First-principles data

compound	symmetry	case	method	result
CsNa₂BiF₆	R3	-	PET-MAD-S 1.6 (machine-learned potential)	bulk modulus 31 GPa
LuZr2N3	I4/mmm	-	DFT (PBEsol)	lowest optical phonon at the zone centre (negative if imaginary) 146.5 cm⁻¹; resistivity from phonons at 300 K (in the basal plane) 13.65 μΩ cm; resistivity from phonons at 300 K (along c) 18.25 μΩ cm; electron-phonon coupling constant λ 0.543; electrons' mean free path at 300 K 7.200 nm
wurtzite gallium(III) arsenide	P6₃mc	(112̄0) biaxial strain, ε = -0.5%	PET-OMAD-S (machine-learned potential)	energy relative to the unstrained cell 0.417 meV/atom; mean in-plane stress, positive in tension -0.626 GPa
eta-AuSn₄	Ccce	-	WC	lowest optical phonon at the zone centre (negative if imaginary) 32.75 cm⁻¹